DFT results

monoclinic barium lanthanum ruthenium oxide (Ba2LaRuO6) (C2/m, no. 12), at 300 kelvin by r2SCAN => lattice thermal conductivity within one 100 nm grain (a) 1.6 W/(m K), lattice thermal conductivity within one 100 nm grain (b) 1.5 W/(m K), lattice thermal conductivity within one 100 nm grain (c) 1.6 W/(m K)
monoclinic bismuth indium oxide (BiInO4) (P2/c, no. 13), at 600 kelvin by r2SCAN => lattice thermal conductivity within one 100 nm grain (a) 4.1 W/(m K), lattice thermal conductivity within one 100 nm grain (b) 3.2 W/(m K), lattice thermal conductivity within one 100 nm grain (c) 4.3 W/(m K)
orthorhombic lanthanum tin sulfide (La2SnS5) (Pbam, no. 55), at 600 kelvin by r2SCAN => lattice thermal conductivity within one 100 nm grain (a) 0.74 W/(m K), lattice thermal conductivity within one 100 nm grain (b) 0.86 W/(m K), lattice thermal conductivity within one 100 nm grain (c) 1.5 W/(m K)
tetragonal As4SiSnZn2 (I-4, no. 82), at 600 kelvin by r2SCAN => lattice thermal conductivity within one 100 nm grain (a) 3.8 W/(m K), lattice thermal conductivity within one 100 nm grain (b) 3.8 W/(m K), lattice thermal conductivity within one 100 nm grain (c) 3.3 W/(m K)
orthorhombic sodium zinc sulfide (Na2ZnS2) (Ibam, no. 72), at 300 kelvin by r2SCAN => lattice thermal conductivity within one 100 nm grain (a) 1.4 W/(m K), lattice thermal conductivity within one 100 nm grain (b) 0.86 W/(m K), lattice thermal conductivity within one 100 nm grain (c) 1.1 W/(m K)
tetragonal copper hafnium telluride (Cu4HfTe4) (I-42m, no. 121), at 300 kelvin by r2SCAN+rVV10 => lattice thermal conductivity within one 100 nm grain (a) 2.1 W/(m K), lattice thermal conductivity within one 100 nm grain (b) 2.1 W/(m K), lattice thermal conductivity within one 100 nm grain (c) 1.6 W/(m K)
BaSr2S3 (P-3m1), at 600 K by r2SCAN+rVV10 => lattice thermal conductivity within one 100 nm grain (a) 2.1 W/(m K), lattice thermal conductivity within one 100 nm grain (b) 2.1 W/(m K), lattice thermal conductivity within one 100 nm grain (c) 1.8 W/(m K)
triclinic manganese niobium oxide (MnNb4O12) (P1, no. 1), at 300 kelvin by r2SCAN+U => lattice thermal conductivity within one 100 nm grain (a) 3.5 W/(m K), lattice thermal conductivity within one 100 nm grain (b) 3.5 W/(m K), lattice thermal conductivity within one 100 nm grain (c) 2.7 W/(m K)
ZnInAlTe4 (I-4), at 300 K by r2SCAN+rVV10 => lattice thermal conductivity within one 100 nm grain (a) 2.3 W/(m K), lattice thermal conductivity within one 100 nm grain (b) 2.3 W/(m K), lattice thermal conductivity within one 100 nm grain (c) 2.7 W/(m K)
monoclinic calcium iridium oxide (Ca3IrO6) (P2_1/c, no. 14), at 600 kelvin by r2SCAN => lattice thermal conductivity within one 100 nm grain (a) 1.5 W/(m K), lattice thermal conductivity within one 100 nm grain (b) 1.7 W/(m K), lattice thermal conductivity within one 100 nm grain (c) 1.6 W/(m K)
monoclinic AsPRu (P2/m, no. 10), at 600 kelvin by r2SCAN => lattice thermal conductivity within one 100 nm grain (a) 8.8 W/(m K), lattice thermal conductivity within one 100 nm grain (b) 9.9 W/(m K), lattice thermal conductivity within one 100 nm grain (c) 9.2 W/(m K)
HfSeS (P3m1), at 300 K by r2SCAN+rVV10 => lattice thermal conductivity within one 100 nm grain (a) 7.6 W/(m K), lattice thermal conductivity within one 100 nm grain (b) 7.6 W/(m K), lattice thermal conductivity within one 100 nm grain (c) 0.97 W/(m K)
hexagonal calcium gallium nitride (Ca6GaN5) (P6_3/mcm, no. 193), at 600 kelvin by r2SCAN => lattice thermal conductivity within one 100 nm grain (a) 1.8 W/(m K), lattice thermal conductivity within one 100 nm grain (b) 1.8 W/(m K), lattice thermal conductivity within one 100 nm grain (c) 2.0 W/(m K)
Al2CrO5 (C2/c), at 300 K by r2SCAN+U => lattice thermal conductivity within one 100 nm grain (a) 7.8 W/(m K), lattice thermal conductivity within one 100 nm grain (b) 9.3 W/(m K), lattice thermal conductivity within one 100 nm grain (c) 11 W/(m K)
NdAsO4 (I41/a), at 600 K by r2SCAN => lattice thermal conductivity within one 100 nm grain (a) 3.7 W/(m K), lattice thermal conductivity within one 100 nm grain (b) 3.7 W/(m K), lattice thermal conductivity within one 100 nm grain (c) 2.8 W/(m K)
trigonal Ge2La6MnS14 (P3, no. 143), at 600 kelvin by r2SCAN => lattice thermal conductivity within one 100 nm grain (a) 0.80 W/(m K), lattice thermal conductivity within one 100 nm grain (b) 0.80 W/(m K), lattice thermal conductivity within one 100 nm grain (c) 0.95 W/(m K)
B8 AlP, at 600 kelvin by r2SCAN (remark: metallic, and in good metals electrons carry most of the heat; by r2SCAN, their part is 21 W/(m K) at 300 K; the lattice part leaves out scattering by electrons, so may be too high) => lattice thermal conductivity within one 100 nm grain (a) 3.1 W/(m K), lattice thermal conductivity within one 100 nm grain (b) 3.1 W/(m K), lattice thermal conductivity within one 100 nm grain (c) 4.3 W/(m K)
BaRuTeO6 (P312), at 300 K by r2SCAN => lattice thermal conductivity within one 100 nm grain (a) 4.9 W/(m K), lattice thermal conductivity within one 100 nm grain (b) 4.9 W/(m K), lattice thermal conductivity within one 100 nm grain (c) 2.2 W/(m K)
orthorhombic lanthanum gold oxide (LaAuO3) (Pbcm, no. 57), at 600 kelvin by r2SCAN => lattice thermal conductivity within one 100 nm grain (a) 1.9 W/(m K), lattice thermal conductivity within one 100 nm grain (b) 2.4 W/(m K), lattice thermal conductivity within one 100 nm grain (c) 4.1 W/(m K)
K2PtAs2 (Cmcm), at 300 K by r2SCAN+rVV10 => lattice thermal conductivity within one 100 nm grain (a) 0.49 W/(m K), lattice thermal conductivity within one 100 nm grain (b) 0.42 W/(m K), lattice thermal conductivity within one 100 nm grain (c) 0.65 W/(m K)
2H-AgFeO2 (P6_3/mmc, no. 194), at 600 kelvin by r2SCAN+U => lattice thermal conductivity within one 100 nm grain (a) 6.2 W/(m K), lattice thermal conductivity within one 100 nm grain (b) 6.2 W/(m K), lattice thermal conductivity within one 100 nm grain (c) 7.6 W/(m K)
rhombohedral FGdO (R-3m, no. 166), at 300 kelvin by r2SCAN => lattice thermal conductivity within one 100 nm grain (a) 5.5 W/(m K), lattice thermal conductivity within one 100 nm grain (b) 5.5 W/(m K), lattice thermal conductivity within one 100 nm grain (c) 3.3 W/(m K)
monoclinic strontium tantalum nitride (Sr2TaN3) (C2/c, no. 15), at 300 kelvin by r2SCAN => lattice thermal conductivity within one 100 nm grain (a) 2.0 W/(m K), lattice thermal conductivity within one 100 nm grain (b) 1.7 W/(m K), lattice thermal conductivity within one 100 nm grain (c) 1.6 W/(m K)
orthorhombic magnesium oxide (MgO) (Ibam, no. 72), at 600 kelvin by r2SCAN => lattice thermal conductivity within one 100 nm grain (a) 6.6 W/(m K), lattice thermal conductivity within one 100 nm grain (b) 7.0 W/(m K), lattice thermal conductivity within one 100 nm grain (c) 22 W/(m K)